Formula, Space group, System, Functional, Result
Ag2NiSi, P63/mmc, -, DFT (PBEsol), density of states N(E) averaged over approximately E_F ± 0.2 eV 0.472 states/eV per atom; shear modulus (VRH average) 45.82 GPa; Hill Young's modulus E_H 123.3 GPa; c11 212.5 GPa; c12 129.7 GPa; c13 107.2 GPa
Sr2AgGa3, Pmm2, -, DFT (r2SCAN), "density of states N(E) averaged over approximately E_F ± 0.2 eV 0.533 states/eV per atom; free-carrier plasma energy averaged over all directions 4.154 eV; product of resistivity and electron mean free path, averaged over directions 17.53 10⁻¹⁶ Ω m²"
TaNbCu3Ti3, P4mm, -, hybrid DFT (HSE06), density of states N(E) averaged over approximately E_F ± 0.2 eV 0.733 states/eV per atom
SrMgInZn, R3m, on the lattice of SrMgAgZn, DFT (r2SCAN), "density of states N(E) averaged over approximately E_F ± 0.2 eV 0.559 states/eV per atom; mean Fermi speed 5.099 10⁵ m/s; free-carrier plasma energy averaged over all directions 4.325 eV; bare in-plane plasma frequency ω_p,ab 4.578 eV; intraband plasma frequency ω_p (E ∥ c) 3.768 eV; product of resistivity and electron mean free path, averaged over directions 16.93 10⁻¹⁶ Ω m²"
La3In2, Immm, -3.6% biaxial strain in the (010) plane, rMS-RPBEl, density of states N(E) averaged over approximately E_F ± 0.2 eV 0.813 states/eV per atom
CaHfPt2, P4/mmm, on the lattice of CaHfNi2, DFT (LDA), density of states N(E) averaged over approximately E_F ± 0.2 eV 0.500 states/eV per atom; mean Fermi speed 6.249 10⁵ m/s
Pd4AuCu, P4/mmm, -, hybrid DFT (HSE06), density of states N(E) averaged over approximately E_F ± 0.2 eV 0.577 states/eV per atom
MgCuO2, P4/mmm, -, OFR2, density of states N(E) averaged over approximately E_F ± 0.2 eV 0.173 states/eV per atom; mean Fermi speed 6.577 10⁵ m/s
TaNi2Si2, I4/mmm, at 10 GPa, r²SCAN-L, density of states N(E) averaged over approximately E_F ± 0.2 eV 0.484 states/eV per atom
GaAlNAs, P3m1, -, LDA+SOC, density of states N(E) averaged over approximately E_F ± 0.2 eV 0.145 states/eV per atom
Cu5Ga, Cmmm, -, r²SCAN-L, density of states N(E) averaged over approximately E_F ± 0.2 eV 0.314 states/eV per atom
ordered Zr0.5Ti0.5Te2, P2/m, at 1.5 GPa, r²SCAN+D3(BJ), density of states N(E) averaged over approximately E_F ± 0.2 eV 0.325 states/eV per atom